Simulation summary

benzotriazole adsorbed on Si0.5Ge0.5(100)-(2×1), with one H on each dimer atom, molecular adsorption, coverage 0.82 nm⁻² | r2SCAN+rVV10 (remark: not checked against measurements; one random arrangement of the alloy) | binding energy to the surface (negative if bound) -0.43 eV
HCHO on the bare (101) surface of anatase TiO₂, molecular adsorption, coverage 0.86 nm⁻² | r2SCAN+rVV10 | binding energy to the surface (negative if bound) -1.08 eV
bare m-ZrO₂(1̄11) with adsorbed WF₆, molecular adsorption, coverage 0.75 nm⁻² | rev-vdW-DF2//r2SCAN+rVV10 (remark: not checked against measurements; at best metastable, as a reacted form is lower in r2SCAN+rVV10) | binding energy to the surface (negative if bound) -2.03 eV
EtCOOH adsorbed on amorphous Al2O3 with 7.2 OH per nm², coverage 0.90 per nm², intact | RPBE-D3//r2SCAN+rVV10 (remark: not checked against measurements; one small patch, and a learned potential made the glass; the surface is metastable, as it has a lower form) | binding energy to the surface (negative if bound) -1.18 eV
HBr adsorbed on Si(111), with one H on each top Si atom, coverage 0.87 per nm², intact | RPA@PBEsol//r2SCAN+rVV10 (remark: not checked against measurements) | binding energy to the surface (negative if bound) -0.08 eV
HF adsorbed at the bare (101̄0) face of β-Si₃N₄, molecular adsorption, coverage 0.76 nm⁻² | RPBE-D3//r2SCAN+rVV10 (remark: not checked against measurements; at best metastable, as a reacted form is lower in r2SCAN+rVV10) | binding energy to the surface (negative if bound) -0.48 eV
NH₃ on EtCp-precovered Ru(0001) (1.3 EtCp/nm²), lateral cell area: 1.59 nm² | RPBE//rev-vdW-DF2 (remark: the same calculation in rev-vdW-DF2 missed its lab check on clean surfaces) | ΔE_ads (negative for stable adsorption) -0.46 eV
AlF* on Mo(321) | r2SCAN+rVV10//rev-vdW-DF2 (remark: the same calculation in rev-vdW-DF2 missed its lab check) | ΔE_ads (negative for stable adsorption) -3.59 eV | ΔEf (vs. Al(s), HF(g), H₂(g)) -3.13 eV
HfF₄ adsorbed on OH-terminated amorphous SiO₂ (4.1 OH nm⁻²), molecular adsorption, coverage 0.69 nm⁻² | rev-vdW-DF2//r2SCAN+rVV10 (remark: the same calculation in r2SCAN+rVV10 missed its lab check; one small patch, and a learned potential made the glass; the surface is metastable, as it has a lower form) | binding energy to the surface (negative if bound) -1.30 eV
NH₃ adsorbed on F-precovered Ir(111) with 7.8 F atoms per nm², lateral cell area: 1.03 nm² | rev-vdW-DF2 (remark: this method missed its lab check on clean surfaces) | ΔE_ads (negative for stable adsorption) -2.72 eV | weakening of adsorption relative to the clean surface (positive if weaker) -1.42 eV
C₂H₄ adsorbed on the Si-precovered (15.4 nm⁻²), Co/Si-terminated (100) surface of CoSi, lateral cell area: 1.17 nm² | r2SCAN+rVV10//rev-vdW-DF2 (remark: the same calculation in rev-vdW-DF2 missed its lab check on clean surfaces; the surface itself rearranges; the slab's lower magnetic state isn't used) | ΔE_ads (negative for stable adsorption) -1.96 eV | weakening of adsorption relative to the clean surface (positive if weaker) -0.49 eV
benzaldehyde adsorbed on diamond(100)-(2×1), with one H on each dimer atom, coverage 0.99 per nm², intact | ωB97M-V//r2SCAN+rVV10 (remark: not checked against measurements) | binding energy to the surface (negative if bound) -0.64 eV
acetic acid adsorbed on bare hexagonal La2O3(0001), coverage 0.83 per nm², intact | rev-vdW-DF2//r2SCAN+rVV10 (remark: at best metastable, as a reacted form is lower in r2SCAN+rVV10) | binding energy to the surface (negative if bound) -0.79 eV
COS adsorbed on bare Rh(111), coverage 1.01 per nm², intact | vdW-DF2 (remark: the same calculation in r2SCAN+rVV10 missed its lab check; at best metastable, as a reacted form is lower in r2SCAN+rVV10) | binding energy to the surface (negative if bound) -0.37 eV
HfCl₄ adsorbed at the bare (100) facet of TiN, molecular adsorption, coverage 0.86 nm⁻² | rev-vdW-DF2 (remark: the same calculation in r2SCAN+rVV10 missed its lab check) | binding energy to the surface (negative if bound) -3.20 eV
CH₄ adsorbed on clean cubic TaN(100) (distorted), molecular adsorption, coverage 0.65 nm⁻² | RPA@PBEsol//r2SCAN+rVV10 (remark: not checked against measurements; the thin slab distorts; the surface is metastable, as it has a lower form) | binding energy to the surface (negative if bound) -0.10 eV
iPrOH adsorbed on hydroxylated wurtzite ZnO(10-10), with 3.0 terminal OH, 3.0 bridging OH and 3.0 H2O per nm², coverage 0.75 per nm², intact | ωB97M-V//r2SCAN+rVV10 (remark: not checked against measurements) | binding energy to the surface (negative if bound) -0.79 eV
WF₆ adsorbed on OH-terminated amorphous HfO₂ (6.7 OH nm⁻²), molecular adsorption, coverage 0.84 nm⁻² | RPBE-D3//r2SCAN+rVV10 (remark: not checked against measurements; partly dissociated, with a bond stretched by over 18%; one small patch, and a learned potential made the glass; a bond of the surface opens) | binding energy to the surface (negative if bound) -1.13 eV
CH₃CH₂CH₃ on Si-terminated tetragonal MoSi₂(112) | r2SCAN+rVV10//rev-vdW-DF2 (remark: the same calculation in rev-vdW-DF2 missed its lab check) | ΔE_ads (negative for stable adsorption) -0.32 eV | ΔEf [CH₄(g)/H₂(g) reference] 1.19 eV
B₂H₆ on the bare p(2×2)-reconstructed Ge(100) surface with buckled dimers, molecular adsorption, coverage 0.78 nm⁻² | HSE06-D3//r2SCAN+rVV10 (remark: the same calculation in r2SCAN+rVV10 missed its lab check; at best metastable, as a reacted form is lower in r2SCAN+rVV10) | binding energy to the surface (negative if bound) -0.46 eV
amorphous Si₂N₂O surface (NH₂: 1.7 nm⁻², OH: 3.4 nm⁻², NH: 3.4 nm⁻²) with adsorbed MoOCl₄, molecular adsorption, coverage 0.85 nm⁻² | HSE06-D3//r2SCAN+rVV10 (remark: not checked against measurements; the gap nearly closes, so it's sensitive to the cell and method; one small patch, and a learned potential made the glass; the surface is metastable, as it has a lower form) | binding energy to the surface (negative if bound) -1.26 eV
Ti(OMe)4 adsorbed on a free monolayer of MoS2, molecular adsorption, coverage 0.72 nm⁻² | r2SCAN+rVV10 (remark: not checked against measurements; counts from the monomer, though the vapour can be largely dimers) | binding energy to the surface (negative if bound) -0.63 eV
H₂O₂* on Cu(111) | r2SCAN+rVV10//rev-vdW-DF2 (remark: the same calculation in rev-vdW-DF2 missed its lab check) | ΔE_ads (negative for stable adsorption) -0.54 eV | ΔEf [H₂O(g)/H₂(g) reference] 3.09 eV
AlMe2Cl adsorbed on Pt(111), with a quarter layer of O in fcc hollows (2×2), molecular adsorption, coverage 0.94 nm⁻² | rev-vdW-DF2 (remark: not checked against measurements; counts from the monomer, though the vapour can be largely dimers; at best metastable, as a reacted form is lower in r2SCAN+rVV10) | binding energy to the surface (negative if bound) -1.66 eV
Al(N(CH₃)₂)2F* on Al-terminated RuAl(100) | RPBE//rev-vdW-DF2 (remark: the same calculation in rev-vdW-DF2 missed its lab check) | ΔE_ads (negative for stable adsorption) -1.93 eV | ΔEf (vs. Al(s), CH₄(g), NH₃(g), HF(g), H₂(g)) 1.05 eV
Si-terminated HfSi(210) (lattice constants b < c < a) with adsorbed CH₃CH₂CH₃ | rev-vdW-DF2 (remark: this method missed its lab check) | ΔE_ads (negative for stable adsorption) -0.50 eV | ΔEf [CH₄(g)/H₂(g) reference] 0.84 eV
H2S adsorbed on fluorinated MgO(111), with 13.1 bridging F per nm², molecular adsorption, coverage 1.09 nm⁻² | RPBE-D3//r2SCAN+rVV10 (remark: not checked against measurements) | binding energy to the surface (negative if bound) -0.17 eV
CH3C(CH2)NH2 adsorbed on Co(0001) | r2SCAN+rVV10//rev-vdW-DF2 (remark: the same calculation in rev-vdW-DF2 missed its lab check) | ΔE_ads (negative for stable adsorption) -1.63 eV | ΔEf (vs. CH₄(g), NH₃(g), H₂(g)) 2.02 eV
AlMe3 adsorbed on 4H-SiC(000-1), with one H on each top C atom, molecular adsorption, coverage 1.02 nm⁻² | RPA@PBEsol//r2SCAN+rVV10 (remark: not checked against measurements; counts from the monomer, though the vapour can be largely dimers) | binding energy to the surface (negative if bound) -0.30 eV
atomic O adsorbed on fluorinated bixbyite Y2O3(111), with 9.3 F per nm², θ = 0.52 nm⁻² | rev-vdW-DF2//r2SCAN+rVV10 (remark: not checked against measurements; one of several forms of this termination) | binding energy to the surface (negative if bound) -2.72 eV | adsorption energy with respect to 1/2 O₂(g) 0.36 eV
GeH4 adsorbed on bare rutile SnO2(110), coverage 0.78 per nm², intact | HSE06-D3//r2SCAN+rVV10 (remark: not checked against measurements; depends on the slab's thickness; at best metastable, as a reacted form is lower in r2SCAN+rVV10) | binding energy to the surface (negative if bound) -0.72 eV
Al(CH3CH(CH2)CH3)2(CH2CHCH2) adsorbed on Al/Rh-terminated RhAl(110) | rev-vdW-DF2 (remark: this method missed its lab check; a bond is so stretched that an adsorbate may be little more than its pieces) | ΔE_ads (negative for stable adsorption) -2.70 eV | ΔEf (vs. Al(s), CH₄(g), H₂(g)) 5.78 eV